DFT results

## bare TiN(100), surface Ti atom (bonded to 5 N, and to Si of the adsorbate; level with the adsorbate-free surface's top heavy atom) beside the adsorbed product of the step SiMe2(NMe2)2 → SiMe2(NMe2)* + NMe2*, coverage 0.86 per nm²
r2SCAN on r2SCAN+rVV10 geometries results
remark: the product may have lower forms
Bader atomic charge q(Ti) in the electronic ground state: 1.79 e
Bader charge of Ti with the core hole (hole charge included): 1.40 e